{"formula": "one Cu atom on free-standing monolayer 1H-MoS2 with one S vacancy in the upper face, at 4% biaxial tension", "xc": "rev-vdW-DF2 on r²SCAN+rVV10 geometries", "remark": "the same calculation in r2SCAN+rVV10 missed its lab check; the top is a crossing of two electronic states", "energy relative to the free atom (at the transition state for passing through) [eV]": -0.34, "energy relative to an adatom on the pristine sheet (at the transition state for passing through) [eV]": 1.36}
{"formula": "Mo (molybdenum)", "case": "Ni_Mo–V_Mo, lowest-energy structure on the migration pathway", "xc": "DFT-r2SCAN", "remark": "the same calculation in PBEsol missed its lab check", "relaxation volume [Å³]": -9.8}
{"formula": "amorphous In-Ga-Zn oxide (In:Ga:Zn = 2:3:1)", "case": "In atom (neighbours O at 2.08, 2.08, 2.20, 2.23, 2.29 and 2.50 Å; nearest metal Ga at 3.03 Å; 3.99 Å from the defect) at interstitial H (charge 0; as H on metal; nearest metals Zn at 1.8 Å, Ga at 2.2 Å, In at 2.5 Å, Ga at 3.2 Å and Ga at 3.4 Å)", "xc": "LAK on r²SCAN geometries", "remark": "a learned potential made the glass; the structure isn't a minimum in HSE06; this form is never the stable one in HSE06", "net s spin on the atom (in its PAW sphere) [electrons]": -0.002, "net p spin on the atom (in its PAW sphere) [electrons]": 0.001, "net d spin on the atom (in its PAW sphere) [electrons]": 0.003}
{"formula": "bilayer SnSe2 in antiparallel alignment as it slides from the AbC AcB to the AbC BaC configuration", "case": "+4% in-plane biaxial strain, sites labeled bottom to top, uppercase for anions and lowercase for cations", "xc": "optB86b-vdW", "remark": "not checked against measurements", "lattice constant (fixed at the lone layer's with this strain) [Å]": 3.984, "change in the electrostatic potential step (vacuum above minus below) [mV]": -86.8, "switchable 2D polarization (half the magnitude of the change in the vertical dipole per area) [pC/m]": 0.384, "2D elastic constant C11 of one layer [N/m]": 44.1, "2D elastic constant C12 of one layer [N/m]": 8.5}
{"formula": "single N-for-O substitution in amorphous-phase Ga2O3", "case": "O site, d(Ga–O) = 1.81, 1.89, 1.90 Å in the defect-free cell", "xc": "HISS", "remark": "a learned potential made the glass; not checked against measurements, and a related check on crystals missed; a single hole may be bound too weakly; one site in one model", "transition level below conduction band (+1/0) [eV]": 1.96, "transition level below conduction band (0/-1) [eV]": 1.73, "transition level above valence band (+1/0) [eV]": 2.76, "transition level above valence band (0/-1) [eV]": 2.99}
{"formula": "O site occupied by C in a stack of amorphous Al2O3 between two TiN(001) contacts", "case": "2.1 Å from the outermost atomic plane of the electrode at interface 1, coordinated by 3 Al and 1 Ti, 8.6×10¹³ cm⁻²", "xc": "DFT-HSE06", "remark": "one site in one model; includes a wider rearrangement of the stack; not checked against measurements", "formation energy at the electrode's Fermi level (against graphite and O2 molecules) [eV]": 6.07}
{"formula": "O vacancy in low-density a-InGaZnO4 (density 5.53 g/cm³)", "case": "structure 7, 168 atoms per cell", "xc": "HISS + transition-state theory with r²SCAN prefactors", "remark": "a learned potential made the glass; not checked against measurements; the highest saddle's energy is only estimated", "activation energy of the defect's diffusivity (charge +2, 100 to 400 °C) [eV]": 1.81, "log10 of the diffusivity's Arrhenius prefactor in cm²/s (charge +2, 100 to 400 °C)": -0.9}
{"formula": "a-HfO2 with an OH site density of 6.7 sites/nm²", "case": "reaction O-H* + Hf(NEtMe)4 → O-Hf(NEtMe)3* + HNEtMe (Hf(NEtMe)4 = tetrakis(ethylmethylamido)hafnium) at a full inhibitor layer of acetylacetone (enol) (bound by Hacac + OH* → C5H7O2* + H2O; 3.3 per nm²), slab cell with a surface area of 1.19 nm²", "xc": "r²SCAN+rVV10", "remark": "a surface atom is drawn up, over an unknown barrier; an unconfirmed saddle; one patch of a glass that a learned potential made", "Bader charge of the reacting O atom at the transition state [e]": -1.32, "Bader charge of the reacting H atom at the transition state [e]": 0.54, "Bader charge of the reacting Hf atom at the transition state [e]": 2.50, "Bader charge of the reacting N atom at the transition state [e]": -1.25}
{"formula": "interstitial H near the interface of monoclinic HfO2(001) on amorphous SiO2", "case": "1.5 Å into the amorphous SiO2 from interface 1, bonded to 1 O at charge +1, bonded to 1 Hf + 1 Si at charge -1", "xc": "DFT-HSE06", "remark": "one site in one model; a metastable level; the H stays a proton, with its electrons on the stack's own atoms; this method missed its lab check; includes rebonding", "vertical level above valence band of monoclinic HfO2 (charge 0 to +1) [eV]": 4.01, "relaxation energy after the vertical transition (charge 0 to +1) [eV]": 1.25, "mass-weighted displacement ΔQ between the charge states (+1/0) [amu^½ Å]": 8.9}
{"formula": "t-phase HfO2 (P42/nmc) with 6.25% Al (cation-site basis) and 1.56% compensating O vacancies (O-site basis)", "case": "polar-phase (111) in-plane lattice, ε∥ = +2%, this phase in its lowest-energy epitaxial orientation, single quasirandom Hf30Al2O63 supercell", "xc": "DFT-PBEsol", "remark": "the same calculation in r2SCAN+rVV10 missed its lab check; the tetragonal cell is distorted, and is tetragonal only on average", "mean static permittivity (at fixed strain)": 35.0, "static permittivity normal to the film (at fixed strain, with its fourfold axis at about 55° to the film's normal)": 27.4, "lowest principal static permittivity (at fixed strain)": 22.1, "middle principal static permittivity (at fixed strain)": 32.2, "highest principal static permittivity (at fixed strain)": 50.8}
{"formula": "clean Cu(111)", "case": "tetrakis(tert-butoxo)hafnium adsorbed on a full inhibitor layer of pyridine (bound by pyridine → C5H4N* + ½ H2; 4.7 per nm²), less one molecule per cell,, slab cell with a surface area of 1.48 nm²", "xc": "r²SCAN+rVV10", "shortest distance from the molecule's Hf to an inhibitor's H [Å]": 3.22, "height of the precursor's Hf above the undisturbed layer's top heavy atom [Å]": 3.2, "net Bader charge of the adsorbed molecule [e]": -0.01}
{"formula": "Pt (platinum)", "case": "O_i, lowest-energy structure on the migration pathway", "xc": "DFT-PBEsol", "remark": "this method missed its lab check", "isotropic principal value of the elastic dipole (positive if it expands the crystal) [eV]": 21.7}